DFT results

| compound | space group | system | theory | result |
|---|---|---|---|---|
| ordered Cd₀.₂₅Hg₀.₇₅BiAs | P3m1 | - | HSE06 hybrid DFT | volume 28.3 Å³ per atom |
| MgScNO | P4/mmm | at 10 gigapascals | WC | calculated smallest direct gap 0.709 eV |